Simulation summary

a (110)-oriented VSnS<sub>4</sub> surface in Imma (4.9 Å film) was studied in DFT (PBEsol) (remark: doubtful), where its spin polarisation near the Fermi level equals 10.51 %.